According to r²SCAN+D3(BJ), InGa2Al3N6 [P31m] has an enthalpy of formation of -1.1 eV/atom.

At the DFT-PBE level, Ag2PbSnTe4 [I-4] (+1.6% biaxial strain in the (001) plane) (remark: doubtful: the gap is so narrow that the bands may be crossed or inverted) shows a computed min. direct gap of 0.623 eV.

At the DFT-PBEsol level, α-WSnO4 (+2.4% biaxial strain in the (010) plane) shows an average electron effective mass of 5.50 m0.

At the DFT-PBEsol level, rhombohedral ZrTiN2 [R-3m] (+2% biaxial strain in the (0001) plane) shows a volume of 11 A^3/atom.

At the DFT-PBE level, monoclinic TaCr5N6 [Cm] shows a computed energy gap of 0.0 eV.

According to rev-vdW-DF2, hexagonal CdSe has a lowest ω_opt(Γ) (< 0 if imaginary) of 38.86 1/cm.

At the rVV10 level, orthorhombic Mo3ReSe8 [Pmm2] shows an electronic density of states near the Fermi level (within about 0.4 eV) of 0.243 states/eV per atom.

At the GFN1-xTB (tight binding) level, CuPt-ordered GaAlAs2 [R3m] (+3.6% uniaxial strain along [0001]) shows a lowest ω_opt(Γ) (< 0 if imaginary) of 48.55 1/cm.